Computed values

[ωB97M-V//PBE0-D3(BJ)] gaseous GaMe2: ground-state spin multiplicity = 2
[ωB97M-V//ωB97X-D3(BJ)] gaseous RuCp(CO)⁺, cation of: carbonyl(cyclopentadienyl)ruthenium: ground-state spin multiplicity = 1
[ωB97M-V//ωB97X-D3(BJ)] gaseous CoH2, name: cobalt dihydride: ground-state spin multiplicity = 4
[ωB97M-V//ωB97X-D3(BJ)] gaseous SnFBr2⁺, cation of: dibromofluorotin: ground-state spin multiplicity = 1
[ωB97M-V//PBE0-D3(BJ)] gaseous Ru(dmap)3, dmap: 1-dimethylamino-2-propoxo: ground-state spin multiplicity = 2
[ωB97M-V//ωB97X-D3(BJ)] gaseous BCl2⁻, anion of: boron dichloride: ground-state spin multiplicity = 1
[ωB97M-V//ωB97X-D3(BJ)] gaseous OsH2, name: osmium dihydride: ground-state spin multiplicity = 3
[ωB97M-V//ωB97X-D3(BJ)] gaseous W(OSi(CH3)(OSiH3)2)Cl4: ground-state spin multiplicity = 2
[ωB97M-V//ωB97X-D3(BJ)] gaseous Ir(Me-amd)(C2H4)⁺, cation of: (N,N'-dimethylacetamidinato)(ethylene)iridium: ground-state spin multiplicity = 2
[ωB97M-V//ωB97X-D3(BJ)] gaseous BiS⁻, anion of: bismuth monosulfide: ground-state spin multiplicity = 3
[ωB97M-V//PBE0-D3(BJ)] gaseous MoH2Cp2: ground-state spin multiplicity = 1
[ωB97M-V//PBE0-D3(BJ)] gaseous SiH2: ground-state spin multiplicity = 1